1. α-quartz SiO2 in P3121, +2.4% uniaxial strain along [0001]: BKS (force field) energy relative to the unstrained structure 2.276 meV atom⁻¹, uniaxial stress (tension positive) 2.371 GPa